When a Fe-on-Ge substitution in hexagonal Bi2 Ge3 O9 (space group P6₃/m, hexagonal) (substituted fraction x = 1/6) is calculated with HSE (remark: doubtful: two programs disagree under PBEsol), the substitutional energy is 2.31 eV.
When an Al-on-Ga substitution in tetragonal Ga1 Ni1 Pd1 (space group P4/nmm, tetragonal) (substituted fraction x = 1/8) is calculated with r2SCAN+SOC (remark: doubtful: it includes the strain energy of another functional's geometry), the substitutional energy is -0.41 eV.